Simulation summary

surface reaction MoO(OH)_ads → MoO_ads + OH_ads on Mo5Si3(110), Si termination by harmonic transition-state theory on RPBE//rev-vdW-DF2 (remark: only an estimate, as no saddle converged) => log10 of the forward rate constant in s⁻¹ (200 °C) 8.2, log10 of the forward rate constant in s⁻¹ (300 °C) 9.0, log10 of the forward rate constant in s⁻¹ (400 °C) 9.6, log10 of the backward rate constant in s⁻¹ (300 °C, per site at unit coverages) 10.0